DFT results

Crystal, Space group, Method, E_f [eV per atom]
SbB3O6, C2, r²SCAN+D4, -2.31
monoclinic I6LuTl3, C2, r2SCAN, -1.07
tetragonal Ca3Cr8O16Zn, P-4m2, r²SCAN+U, -2.54
BaPd2Zn2, I4/mmm, r2SCAN, -0.53